Calculations on Ba2Ag2ZnO2Se2 in I4/mmm with DFT-PBEsol yield an elastic Debye temperature of 278.4 K.

Calculations on AlB2-type WB2 with DFT-r2SCAN yield an elastic Debye temperature of 571.1 K.

Calculations on LiVTe2 in P6_3/mmc with DFT-r2SCAN yield an elastic Debye temperature of 281.9 K.

Calculations on Cs2CdClI3 in Immm with DFT-PBEsol yield an elastic Debye temperature of 97.90 K.

With DFT-r2SCAN, we obtain for Hf2RuPdP2 in P-4m2 an elastic Debye temperature of 300.5 K.

Calculations on K3Rb3H4Cl2 in C2 with DFT-PBEsol yield an elastic Debye temperature of 217.9 K.

With DFT (LDA), we obtain for CaPb2 in R-3m an elastic Debye temperature of 173.3 K.

Calculations on HgB4O7 in Cmcm with DFT-r2SCAN yield an elastic Debye temperature of 695.4 K.

Calculations on MgNb2S4 in Imm2 (at 4 GPa) with DFT-r2SCAN yield an elastic Debye temperature of 315.5 K.

With DFT-PBEsol, we obtain for ScCN2F in Cmcm an elastic Debye temperature of 555.8 K.

With HISS, we obtain for MgLa3S in Pmmm an elastic Debye temperature of 185.1 K.

Calculations on Zr2MnSi2 in C2/m with DFT-PBEsol yield an elastic Debye temperature of 511.6 K.

When PbTe (Fm-3m) is measured, the Debye temperature is 125 K (cubic, single crystal). Calculations on rock-salt PbTe in Fm-3m with DFT (LDA) yield an elastic Debye temperature of 193.2 K.

With DFT-r2SCAN, we obtain for Ga2TaBiO8 in Cmmm (at 6 GPa) an elastic Debye temperature of 519.0 K.

Calculations on Cu3Au-type MnPt3 with DFT-PBEsol yield an elastic Debye temperature of 326.5 K.

Calculations on SrLa2S2F4 in I4/mmm with DFT-r2SCAN yield an elastic Debye temperature of 384.1 K.